[a mean-field microkinetic model on RPBE//rev-vdW-DF2 (worse than guessing on published processes)] thermal NiSi ALD on NiSi(111) (Ni/Si termination) with the amidinate precursor Ni(Me-amd)2 dosed before the co-reactant SiH2Cl2, doses: 10 Pa for 2 s then 100 Pa for 10 s, with 5 s purges, Me-amd: N,N'-dimethylacetamidinate (remark: this model missed its lab check; growth from the precursor alone may be false; the precursor already loosens a ligand as it lands; the model has no sink for the precursor's carbon, so any that stays limits growth; unlimited, CVD-like growth from an endless supply of gas, off the film's composition, with solid C favoured): net Ni atom uptake per ALD cycle at 300 °C = 4.2 atoms/nm², net Si atom uptake per ALD cycle at 300 °C = 0.015 atoms/nm², net Ni atom uptake per ALD cycle at 400 °C = 920 atoms/nm², net Si atom uptake per ALD cycle at 400 °C = 0.036 atoms/nm²